Within a model fitted to full electron-phonon transport (PBEsol, on bands fitted to HSE06's), silver zinc indium selenide (AgZn₂InSe₄) (I4̄2m) (carriers: electrons) is found to have a best power factor with electrons, as a mean over directions, by a model fitted to full matrix elements of 8.3 μW/(cm K²).